{"compound": "AgZn4", "space_group": "C2/m", "method": "r2SCAN", "mean density of states in a window of roughly ±0.4 eV centred on EF [states/eV per atom]": 0.265}
{"compound": "CaFe2Si2", "space_group": "I4/mmm", "system": "(101) surface, 7.2 Å film", "method": "HSE12s", "mean density of states in a window of roughly ±0.2 eV centred on EF [states/eV per atom]": 0.325, "electron spin polarization in an energy window around EF [%]": 61.32, "largest on-site spin moment [μB]": 3.021}
{"compound": "BaCuSn", "space_group": "C2/m", "system": "(010)-oriented surface, 4.4 Å film", "method": "N12", "mean density of states in a window of roughly ±0.2 eV centred on EF [states/eV per atom]": 0.642}
{"compound": "L12 TiPt3", "system": "Y dopant on a Ti site (Y_Ti), 1 in 8", "method": "optB88-vdW", "mean density of states in a window of roughly ±0.4 eV centred on EF [states/eV per atom]": 0.564}
{"compound": "Zr2CSi", "space_group": "Pmn2_1", "system": "(100)-oriented surface, 4.8 Å film", "method": "TM", "work function Φ [eV]": 3.47}
{"compound": "MnCuFe3Al3", "space_group": "Imm2", "method": "PBEsol", "computed band gap Eg [eV]": 0.00}
{"compound": "Au3Sn2Sb", "space_group": "C2/c", "method": "r2SCAN", "lattice parameter a [Å]": 11.07, "lattice parameter b [Å]": 8.588, "cell parameter along the c axis [Å]": 6.895, "mass density [g cm⁻³]": 10.40, "avg. NN distance rNN [Å]": 2.765, "conventional-cell β [deg]": 112.3}
{"compound": "W2S3Te", "space_group": "Cm", "system": "ultrathin sheet, 2 layers", "method": "r2SCAN+D3(BJ)", "avg. NN distance rNN [Å]": 2.454, "vertical distance between the top and bottom atoms [Å]": 10.12, "average interlayer spacing [Å]": 6.624}
{"compound": "Ni8PtSi3", "space_group": "P1", "system": "far pair", "method": "r2SCAN", "remark": "doubtful: the cells may differ in a second way, such as a distortion that only some of them made, so their differences needn't come from the stated change", "pair interaction energy (negative = attractive) [eV]": -0.250}
{"compound": "AgAl7", "space_group": "R-3m", "system": "In dopant on an Al site (In_Al) (site 1 of 4), 1 in 28", "method": "r2SCAN", "lattice parameter a [Å]": 2.876, "cell parameter along the c axis [Å]": 54.95, "average bond length at the dopant site (12 nearest neighbors) [Å]": 2.901, "volume change per atom [%]": 1.859}
{"compound": "LaTlSeTe", "space_group": "R3m", "system": "(11-20)-oriented surface, 11.2 Å film", "method": "r2SCAN", "E_vac − E_CBM [eV]": 2.92}
{"compound": "LuFe2Si2", "space_group": "I4/mmm", "method": "PBEsol+DMFT", "max. long-lived d moment (PM state) [μB]": 0.329, "max. instantaneous d moment [μB]": 1.686}
{"compound": "PdTe2", "space_group": "Pnma", "method": "optB86b-vdW", "mean density of states in a window of roughly ±0.4 eV centred on EF [states/eV per atom]": 0.459}
{"compound": "CuN3C3H4Cl", "space_group": "P-1", "system": "neutral Cu interstitial (Cu_i), 24-atom cell", "method": "r2SCAN+D3(BJ)", "net spin magnetic moment per cell [μB]": 1, "largest on-site spin moment [μB]": 0.202}
{"compound": "ScAu8Ga2", "space_group": "C2/m", "method": "PBEsol", "remark": "without LO-TO splitting", "ω_max(Γ) [1/cm]": 234}
{"compound": "Gd3CuO6", "space_group": "P-1", "system": "(110) surface, 8.8 Å film", "method": "PBEsol", "remark": "doubtful: the cells may differ in a second way, such as a distortion that only some of them made, so their differences needn't come from the stated change", "surface energy γ [J m⁻²]": 0.89}
{"compound": "MgZnAl", "space_group": "P-62m", "system": "Cd substituting for Mg, 16.7% Cd", "method": "r2SCAN", "mean density of states in a window of roughly ±0.4 eV centred on EF [states/eV per atom]": 0.312}
{"compound": "Ga2BN2P", "space_group": "Imm2", "system": "(100)-oriented surface, 9.6 Å film", "method": "PBEsol", "surface energy γ [J m⁻²]": 1.24}
{"compound": "In2Ge2O7", "space_group": "Fd-3m", "system": "Cu dopant on a Ge site (Cu_Ge), 1 in 8", "method": "r2SCAN+D3(BJ)-ATM", "computed maximum bandgap in the neighbourhood of the Fermi energy [eV]": 0.626, "computed E_gap (HOMO-LUMO) [eV]": 0.334, "measured": "undoped In2Ge2O7 (C2/m): band gap = 4.43 eV"}
{"compound": "Ba4ScBi3O12", "space_group": "Im-3m", "method": "WC", "mean density of states in a window of roughly ±0.4 eV centred on EF [states/eV per atom]": 0.162}
{"compound": "LiNbO3-type ZnSnO3", "system": "Nb dopant on a Zn site (Nb_Zn), 1 in 8", "method": "r2SCAN", "substitution energy [eV]": 0.75}
{"compound": "NiC4N6", "space_group": "P4_2/mnm", "system": "Sb dopant on a Ni site (Sb_Ni), 1 in 4", "method": "PBEsol+DMFT", "max. long-lived d moment (PM state) [μB]": 1.823, "max. instantaneous d moment [μB]": 1.891}
{"compound": "SrFeOsO6", "space_group": "P312", "method": "PBEsol", "remark": "doubtful", "magnetic moment [μB/atom]": 0.00}
{"compound": "MgSc3Ni2", "space_group": "P4/mmm", "system": "(110)-oriented surface, 6.7 Å film", "method": "PBEsol", "surface energy γ [J m⁻²]": 1.29}
{"compound": "CaCrP2O7", "space_group": "P-1", "system": "neutral O-site vacancy (V_O) (site 2 of 7), 44-atom cell", "method": "r2SCAN", "remark": "not the ground state", "net spin magnetic moment per cell [μB]": 16, "largest on-site spin moment [μB]": 3.295}
{"compound": "Pd2Sn4Sb", "space_group": "R-3m", "method": "SevenNet-0 (machine-learned potential)", "heat of formation [eV atom⁻¹]": -0.33}
{"compound": "W2Ru4IrPt", "space_group": "Amm2", "method": "rev-vdW-DF2", "heat of formation [eV atom⁻¹]": -0.24}
{"compound": "Nb4GaTe6Se2", "space_group": "Imm2", "system": "neutral Nb antisite on the Te site (Nb_Te) (site 2 of 3), 26-atom cell", "method": "r2SCAN+SOC", "mean density of states in a window of roughly ±0.4 eV centred on EF [states/eV per atom]": 0.465}
{"compound": "MgAs2", "system": "(001) thin film, about 8 Å thick", "method": "LDA", "E_vac − E_CBM [eV]": 3.85}
{"compound": "H2Cd2O3", "space_group": "P-3m1", "system": "sheet, 1 layer", "method": "rVV10", "ionisation energy [eV]": 4.09}
{"compound": "IrNiGe2", "space_group": "Pmc2_1", "method": "optB86b-vdW", "mean density of states in a window of roughly ±0.2 eV centred on EF [states/eV per atom]": 0.317}
{"compound": "Ti3RhZn2", "space_group": "P4mm", "method": "r2SCAN+SOC", "mean density of states in a window of roughly ±0.4 eV centred on EF [states/eV per atom]": 0.658}